Within PBEsol, the GaIn4Te5(010) surface (Immm) (12.3 Å thick layer) (remark: doubtful) is found to have an electronic density of states near the Fermi level (within about 0.2 eV) of 0.335 states/eV per atom. Within PBEsol, the (100) surface of YAuCuSi2 (I-4m2) (8.1 Å film) (remark: doubtful) is found to have an electronic density of states near the Fermi level (within about 0.2 eV) of 0.458 states/eV per atom. Within HSE06, the IrMn2Si(110) surface (F-43m) (6.1 Å thick layer) is found to have an electronic density of states near the Fermi level (within about 0.2 eV) of 0.282 states/eV per atom, a degree of spin polarisation around EF of 4.82 % and a highest spin magnetic moment among all atomic sites of 4.142 μB. Within HSE06, the FeNi3P2(110) surface (C2/c) (13.5 Å thick layer) is found to have an electronic density of states near the Fermi level (within about 0.2 eV) of 0.178 states/eV per atom. Within r2SCAN, the BaGa(100) surface (I4/mmm) (14.6 Å thick layer) is found to have an electronic density of states near the Fermi level (within about 0.2 eV) of 0.954 states/eV per atom. Within BEEF-vdW, the Ge2Ni3SiTi3(10-10) surface (P-62m) (10.7 Å thick layer) is found to have an electronic density of states near the Fermi level (within about 0.2 eV) of 0.858 states/eV per atom. Within HSEsol, a (001) film of Zr3As2 (about 10 Å thick, with Hf for the outermost Zr) is found to have an electronic density of states near the Fermi level (within about 0.2 eV) of 0.461 states/eV per atom. Within HSE06, a (10-10) slab of AlMgY (with a thickness of about 9 Å) is found to have an electronic density of states near the Fermi level (within about 0.2 eV) of 0.816 states/eV per atom. Within HSE06, the AuGaSc(11-20) surface (P63/mmc) (8.8 Å thick layer) is found to have an electronic density of states near the Fermi level (within about 0.2 eV) of 0.405 states/eV per atom. Within HSE06, the BBaPRu2(100) surface (I4mm) (6.0 Å thick layer) is found to have an electronic density of states near the Fermi level (within about 0.2 eV) of 0.343 states/eV per atom. the Pd5Se(010) surface (C2/m) (8.7 Å thick layer) was studied in vdW-DF2, where its electronic density of states near the Fermi level (within about 0.2 eV) equals 0.929 states/eV per atom. HfNi2B2 (I4/mmm) was studied in HSEsol, where its electronic density of states near the Fermi level (within about 0.2 eV) equals 0.353 states/eV per atom.